Simulation summary

a shorted metal-ferroelectric-metal structure of Pca2_1 Hf<sub>0.5</sub>Zr<sub>0.5</sub>O<sub>2</sub>(001) with Ti-terminated TiN(111) as top and bottom electrodes (8 cation planes thick, ordered alloy, rock-salt TiN strained to fit the film, abrupt single-domain model, polarization counted from cubic fluorite, with 1/2 H added for each outermost cation at its top interface) was studied in PBEsol on r2SCAN+rVV10 geometries (remark: not checked against measurements; such voltages were far off in lab checks, mostly with the wrong sign), where its built-in voltage V<sub>bi</sub> (top minus bottom electron barrier, D = 0) equals 0.49 V.